Calculated properties

[r2SCAN with a full core hole] low-density a-InGaZnO4 (ρ = 4.75 g/cm³), O atom (neighbours Ga at 1.85 Å (which has 4 O), Zn at 2.01 Å (3 O), In at 2.06 Å (4 O)), defect-free quenched configuration #2, spectral broadening 1 eV, measured ZnO peak used as the energy calibration standard (remark: such values missed their lab check; a learned potential made the glass): onset of the O K-edge absorption (where the cross-section reaches 0.25 Mb) = 531.68 eV, centroid of the O K-edge absorption (over 528 to 548 eV) = 538.31 eV, peak energy of the O K-edge absorption (1st of 2 peaks) = 533.0 eV, peak energy of the O K-edge absorption (2nd of 2 peaks) = 535.3 eV